First-principles data

crystal; symmetry; case; method; remark; defect formation energy [eV]
Sr2RuRhGe2; P-4m2; neutral Ru vacancy, 24-atom cell, from the pure elements; HSE06; doubtful: it includes the strain energy of another functional's geometry; 1.5
orthorhombic HfSnO₄; Cmmm; neutral native O interstitial, 48-atom supercell, elemental reference states; PBEsol; -; 1.6
Zr3IrRhNiAl3; P3; neutral Al-on-Zr antisite, 27-atom cell, from the pure elements; PBEsol; -; 0.9
tetragonal HfCoIn₅; P4/mmm; neutral missing Co atom, 28-atom supercell, elemental reference states; HSE06; doubtful: it includes the strain energy of another functional's geometry; -0.3
tetragonal NbSiSe; P4/nmm; neutral missing Nb atom, 48-atom supercell, elemental reference states; LDA; doubtful: it includes the strain energy of another functional's geometry; 2.6
tetragonal BaPdCu₅P₂; P4/mmm; neutral missing P atom, 36-atom supercell, elemental reference states; TM; doubtful: it includes the strain energy of another functional's geometry; 2.3
triclinic TiMo₃Se₇Te; P1; neutral interstitial O, 24-atom supercell, elemental reference states; rVV10; -; -1.6
monoclinic Hf₄Zr₃N₈; C2/m; neutral missing N atom (next to 2 Hf and 3 Zr), 30-atom supercell, elemental reference states; PBEsol; -; 3.5